Simulation summary

Task: estimate the PBEsol result for CsCdAs3O6 (R3, no. 146).
Answer: cell volume per atom 19.9 A^3/atom